Si(100)-2×1 surface saturated with H–Si–Si–NH₂ dimers, all oriented the same way within a row, surface N atom (bonded to 2 H and Si, and to Al of the adsorbate; donating an H bond to N; 0.1 Å below the adsorbate-free surface's top heavy atom) beside intact adsorbed AlMe3, at a coverage of 0.85/nm²
functional: PBEsol ΔSCF on r2SCAN+rVV10 geometries
remark: its lab check passed, but had no case like this
binding energy E_b of the nitrogen 1s level with respect to the vacuum level of the surface without adsorbates (calibrated to one measured line): 403.11 eV

β-Si₃N₄ (0001) surface without adsorbates, surface N atom (bonded to 3 Si, and to Si of the adsorbate; 1.5 Å below the adsorbate-free surface's top heavy atom) beside reacted Si2Cl6 (split into Cl4Si2 (on N and Si) and 2 × Cl (on Si)), at a coverage of 0.67/nm²
functional: r2SCAN ΔSCF on r2SCAN+rVV10 geometries
remark: its lab check passed, but had no case like this; the surface is metastable, as it has a lower form; other products may be lower
binding energy E_b of the nitrogen 1s level with respect to the vacuum level of the surface without adsorbates (calibrated to one measured line): 403.90 eV
N 1s core-level shift with respect to the substrate line: 1.26 eV
N 1s BE shift from the substrate line (initial-state part only): 1.46 eV
N 1s final-state shift vs. the substrate line: -0.20 eV

pristine (1̄11) facet of m-ZrO₂, N atom (in C2H6N; bonded to 2 C, and to Zr of the surface; N-C 1.44 to 1.45 Å, N-surface Zr 2.09 Å) of the adsorbed product of the step Hf(NMe2)3* → Hf(NMe2)2* + NMe2* (earlier: Hf(NMe2)4 dissociates at its bond to NMe2), at a coverage of 0.75/nm²
functional: r2SCAN ΔSCF on r2SCAN+rVV10 geometries
remark: its lab check passed, but had no case like this; the product may have lower forms
binding energy E_b of the nitrogen 1s level with respect to the vacuum level of the surface without adsorbates (calibrated to one measured line): 402.06 eV

hydroxylated m-HfO₂(001) at a bridging OH coverage of 7.6 nm⁻², N atom (in C9H17N2Zr; bonded to 2 C and Zr, and to Hf of the surface; one of 2 alike) of the adsorbed product of the step O-H* + ZrCp(NMe2)3 → O-Zr(C5H5)(NMe2)2* + HNMe2, at a coverage of 0.95/nm²
functional: r2SCAN ΔSCF on r2SCAN+rVV10 geometries
remark: its lab check passed, but had no case like this; the product may have lower forms
binding energy E_b of the nitrogen 1s level with respect to the vacuum level of the surface without adsorbates (calibrated to one measured line): 402.72 eV

W(110) with half a monolayer of O adsorbed at three-fold hollows in a (2×1) pattern, N atom (in C6H14N; bonded to 2 C, and to 2 W of the surface) of the adsorbed product of the step SiH3(NiPr2) → SiH3* + NiPr2*, at a coverage of 0.88/nm²
functional: r2SCAN ΔSCF on r2SCAN+rVV10 geometries
remark: its lab check passed, but had no case like this; the product may have lower forms
binding energy of the N 1s photoemission line (zero at the Fermi level, calibrated using one measured line): 397.90 eV

monoclinic HfO₂(010) slab contacted on both sides by TiN(001), with a surplus of 7.5 O atoms nm⁻², N atom (bonded to 4 Ti at 2.02 to 2.17 Å and 1 Al at 2.06 Å; bonded to the added Al; 0.3 Å into the electrode from the electrode's outer plane) at Al on Ti's site (in the electrode's outer plane) in a stack
functional: LAK ΔSCF on r2SCAN geometries
remark: atoms' shifts narrowly missed their lab check; one small model of the interface
N 1s CEBE (zero at E_F, scale calibrated to one measured line): 396.03 eV
N 1s BE shift vs. the mean BE inside the defect-free electrode: -0.96 eV

TiN(111) slab capped by a complete layer of NH in place of the next N plane, surface N atom (bonded to 3 Ti, and to Si of the adsorbate; 0.1 Å above the adsorbate-free surface's top heavy atom) beside the adsorbed product of the step N-H* + SiH2Cl2 → N-SiH2Cl* + HCl, at a coverage of 1.08/nm²
functional: r2SCAN ΔSCF on r2SCAN+rVV10 geometries
remark: its lab check passed, but had no case like this; an idealized termination; the product may have lower forms
binding energy of the N 1s photoemission line (zero at the Fermi level, calibrated using one measured line): 396.59 eV
N 1s core-level shift with respect to the substrate line: -0.63 eV
N 1s BE shift from the substrate line (initial-state part only): -1.09 eV
N 1s final-state shift vs. the substrate line: 0.46 eV

amorphous InGaZnO₄ surface with OH at an areal density of 6.9 nm⁻², N atom (in C2H7GaNO; bonded to 2 C and Ga, and to Ga of the surface) of the adsorbed product of the step O-Ga(NMe2)2* + H2O → O-Ga(NMe2)(OH)* + HNMe2 (earlier: Ga(NMe2)3 monomer binds at O-H and loses NMe2 as HNMe2), at a coverage of 0.86/nm²
functional: PBEsol ΔSCF on r2SCAN+rVV10 geometries
remark: its lab check passed, but had no case like this; one small patch, and a learned potential made the glass; the surface is metastable, as it has a lower form; the product may have lower forms
binding energy E_b of the nitrogen 1s level with respect to the vacuum level of the surface without adsorbates (calibrated to one measured line): 404.14 eV

hydroxylated β-Ga2O3(010), with 5.8 terminal OH and 5.8 bridging OH per nm², N atom (in C8H24N4Ta; bonded to 2 C and Ta; one of 4 alike) of the adsorbed product of the step O-H* + Ta(NMe2)5 → O-Ta(NMe2)4* + HNMe2, coverage 0.73 per nm²
functional: PBEsol ΔSCF on r2SCAN+rVV10 geometries
remark: its lab check passed, but had no case like this; the product may have lower forms
binding energy E_b of the nitrogen 1s level with respect to the vacuum level of the surface without adsorbates (calibrated to one measured line): 402.33 eV

bare GaN(10-10), surface N atom (bonded to 3 Ga, and to Cl of the adsorbate; level with the adsorbate-free surface's top heavy atom) beside reacted Cl2 (split into Cl (on N) and Cl (on Ga)), coverage 1.01 per nm²
functional: PBEsol ΔSCF on r2SCAN+rVV10 geometries
remark: its lab check passed, but had no case like this; other products may be lower; less sure, as electrons probably drifted into a level that the hole pulls down
binding energy E_b of the nitrogen 1s level with respect to the vacuum level of the surface without adsorbates (calibrated to one measured line): 403.77 eV
N 1s core-level shift with respect to the substrate line: 1.69 eV

hydroxylated wurtzite ZnO(101̄0) with 3.0 terminal OH, 3.0 bridging OH and 3.0 H₂O per nm², N atom (in C8H25HfN4; bonded to 2 C and Hf; one of 3 alike) of reacted Hf(NMe2)4 (turned into C8H25HfN4 (with H from the slab, on O)), at a coverage of 0.75/nm²
functional: r2SCAN ΔSCF on r2SCAN+rVV10 geometries
remark: its lab check passed, but had no case like this; other products may be lower
binding energy E_b of the nitrogen 1s level with respect to the vacuum level of the surface without adsorbates (calibrated to one measured line): 402.34 eV

bare Pd(111), N atom (in H6NSi3; bonded to 3 Si, and to Pd of the surface) of reacted trisilylamine (split into H6NSi3 (on Pd) and 3 × H (on Pd)), coverage 0.95 per nm²
functional: r2SCAN ΔSCF on r2SCAN+rVV10 geometries
remark: its lab check passed, but had no case like this; other products may be lower
binding energy of the N 1s photoemission line (zero at the Fermi level, calibrated using one measured line): 397.01 eV

bare cubic TaN(100), distorted, surface N atom (bonded to 5 Ta, and to W of the adsorbate; 0.5 Å below the adsorbate-free surface's top heavy atom) beside reacted W(NtBu)2(NMe2)2 (split into C10H24N3W (on N and Ta) and C2H6N (on Ta)), coverage 0.65 per nm²
functional: PBEsol ΔSCF on r2SCAN+rVV10 geometries
remark: its lab check passed, but had no case like this; the thin slab distorts; the surface is metastable, as it has a lower form; the slab is probably too thin, so it may be 0.4 eV off; other products may be lower
binding energy of the N 1s photoemission line (zero at the Fermi level, calibrated using one measured line): 398.55 eV
N 1s core-level shift with respect to the substrate line: -0.09 eV

α-cristobalite SiO₂(101) surface with 4.9 single silanol groups per nm², N atom (in C2H9N2Si; bonded to 2 C and Si; accepting an H bond from O) of the adsorbed product of the step O-SiH(NMe2)2* + NH3 → O-SiH(NH2)(NMe2)* + HNMe2 (earlier: SiH(NMe2)3 binds at O-H and loses NMe2 as HNMe2), at a coverage of 0.61/nm²
functional: PBEsol ΔSCF on r2SCAN+rVV10 geometries
remark: its lab check passed, but had no case like this; the product may have lower forms
binding energy E_b of the nitrogen 1s level with respect to the vacuum level of the surface without adsorbates (calibrated to one measured line): 404.53 eV

Ru(0001) with 1 ML of H in fcc sites, N atom (in C12H31MoN4, which has no bond to the surface; bonded to H, 2 C and Mo) of reacted Mo(NtBu)2(NMe2)2 (turned into C12H31MoN4 (with H from the slab, with no bond to the surface)), at a coverage of 0.63/nm²
functional: r2SCAN ΔSCF on r2SCAN+rVV10 geometries
remark: its lab check passed, but had no case like this; other products may be lower; a charge-transfer final state, so the main line may lie higher
binding energy of the N 1s photoemission line (zero at the Fermi level, calibrated using one measured line): 400.75 eV

bare (111) slab of bixbyite-phase In₂O₃, N atom (bonded to 2 C and Hf; one of 2 alike) of intact adsorbed Hf(NMe2)4, at a coverage of 0.56/nm²
functional: HSE06 ΔSCF on r2SCAN+rVV10 geometries
remark: its lab check passed, but had no case like this
binding energy E_b of the nitrogen 1s level with respect to the vacuum level of the surface without adsorbates (calibrated to one measured line): 402.90 eV

bare (110) face of InP, N atom (bonded to 2 C and Si) of intact adsorbed SiMe2(NMe2)2, at a coverage of 0.68/nm²
functional: r2SCAN ΔSCF on r2SCAN+rVV10 geometries
remark: its lab check passed, but had no case like this
binding energy E_b of the nitrogen 1s level with respect to the vacuum level of the surface without adsorbates (calibrated to one measured line): 403.72 eV

hydroxylated α-Al2O3(0001), with 15.3 bridging OH per nm², N atom (in a molecule with no bond to the surface; bonded to 2 C and Si; accepting an H bond from O) of intact adsorbed SiMe3(NEt2), coverage 0.73 per nm²
functional: r2SCAN ΔSCF on r2SCAN+rVV10 geometries
remark: its lab check passed, but had no case like this
binding energy E_b of the nitrogen 1s level with respect to the vacuum level of the surface without adsorbates (calibrated to one measured line): 402.82 eV

bare (100) face of MgO, N atom (in a molecule with no bond to the surface; bonded to 2 C and Hf; one of 3 alike) of intact adsorbed HfCp(NMe2)3, at a coverage of 0.71/nm²
functional: PBEsol ΔSCF on r2SCAN+rVV10 geometries
remark: its lab check passed, but had no case like this
binding energy E_b of the nitrogen 1s level with respect to the vacuum level of the surface without adsorbates (calibrated to one measured line): 403.09 eV

clean C54-TiSi₂(001), N atom (bonded to H, and to 2 Si and 2 Ti of the surface) of intact adsorbed NH, at a coverage of 0.64/nm²
functional: r2SCAN ΔSCF on r2SCAN+rVV10 geometries
remark: its lab check passed, but had no case like this; the thin slab distorts; the surface is metastable, as it has a lower form
binding energy of the N 1s photoemission line (zero at the Fermi level, calibrated using one measured line): 398.68 eV

clean anatase TiO₂(101) surface, N atom (bonded to 2 H and C, and to Ti of the surface) of intact adsorbed aniline, at a coverage of 0.86/nm²
functional: HSE06 ΔSCF on r2SCAN+rVV10 geometries
binding energy E_b of the nitrogen 1s level with respect to the vacuum level of the surface without adsorbates (calibrated to one measured line): 405.78 eV